Computed values

When a C atom (bonded to H and 2 C; one of 2 alike) of intact adsorbed pyrrole on clean Si-Co-Si trilayer-terminated CoSi2(111) (adsorbed at an areal density of 0.91/nm²) is calculated with r2SCAN ΔSCF on r2SCAN+rVV10 geometries (remark: its lab check passed, but had no case like this), the core-level C 1s binding energy (from the Fermi level, calibrated to one measured line) is 284.45 eV.